(10-15) grain boundary in Ru with interstitial S at site 1 / DFT-r2SCAN / grain boundary segregation energy per defect: -2.13 eV / grain boundary energy: 0.87 J m⁻² / GB expansion e<sub>GB</sub>: 0.542 Å / specific grain boundary resistance: 0.629 fΩ m²